Computed values

cristobalite silica [P41212, tetragonal] / HSE06@PBE / computed widest gap near the Fermi level 7.639 eV / computed gap between filled and empty levels 7.639 eV [experiment: SiO2 (quartz, P3121): band gap 9.0 eV (approximate)]
Br3 Cl3 V2, sulfur on the chlorine site in a sheet, x_S = 8.33% / HSE06 hybrid DFT (remark: doubtful: the cells may differ in a second way, such as a distortion that only some of them made, so their differences needn't come from the stated change) / computed widest gap near the Fermi level 2.131 eV / computed gap between filled and empty levels 2.131 eV